Compound, Symmetry, Case, Theory, Remark, Maximum zone-center phonon frequency (no LO-TO splitting) [cm^-1], experimental value
MnInSi, Pnma, -, PBEsol, without LO-TO splitting, 391, -
Ga2CdRh2La3, Amm2, -, HSE06, without LO-TO splitting, 181, -
cesium hexafluorostannate(IV), Fm-3m, -, r2SCAN, without LO-TO splitting, 559, -
Mg4Au4Pt, I4/mmm, -, PET-MAD-S 1.6 (machine-learned potential), without LO-TO splitting, 331, -
Ti2RuGe2, P4/mbm, -, PET-OMat-S (machine-learned potential), without LO-TO splitting, 302, -
elemental silicon, C2/m, -, PBEsol, without LO-TO splitting, 533, "Si (diamond, Fd-3m): highest zone-centre phonon = 15.56 THz, or 519 cm⁻¹ (Raman spectroscopy)"
Pb3ZnS2Te2, P3m1, -, PBEsol, without LO-TO splitting, 282, -
MgBa2Se2F2, P-4m2, -, PBEsol, without LO-TO splitting, 338, -
AlPt2Y, P63/mmc, -, HSE06, without LO-TO splitting, 295, -
BiRu2BaP, I4mm, -, PBEsol, without LO-TO splitting, 371, -
Ga4Cd3PtSr2, P-4m2, -, PET-OMat-S (machine-learned potential), without LO-TO splitting, 190, -
Ni6TaSi, P4/mmm, -, PET-OMat-S (machine-learned potential), without LO-TO splitting, 298, -
CuPt5Co4, P4/mmm, -, EAM (force field), without LO-TO splitting, 245, -
HfY2N2S2, I4/mmm, -, MACE-MPA-0 (machine-learned potential), without LO-TO splitting, 672, -
Zr6PdBi2, P-62m, -, PBEsol, without LO-TO splitting, 206, -
Y2SrCl8, P4/mmm, -, PBEsol, without LO-TO splitting, 267, -
Y2SSe2, C2/m, -, PET-MAD-S 1.6 (machine-learned potential), without LO-TO splitting, 265, -
NaH6PO6, P212121, P = 7.5 GPa, r2SCAN, without LO-TO splitting, 3718, -
Sr2Ti3O8, C2/m, -, MACE-MPA-0 (machine-learned potential), without LO-TO splitting, 633, -
AgV7, Im-3m, -, PET-OMAD-S (machine-learned potential), without LO-TO splitting, 317, -
Nb2Mg3S8, C2/m, -, SevenNet-l3i5 (machine-learned potential), without LO-TO splitting, 424, -
BaAgPSe4, I-4, -, SevenNet-0 (machine-learned potential), without LO-TO splitting, 369, -
Cr3Ga2, P4/mbm, -, MACE-MPA-0 (machine-learned potential), not the ground state; without LO-TO splitting, 320, -
Cr4Sn, I4/m, -, PET-OMat-S (machine-learned potential), without LO-TO splitting, 295, -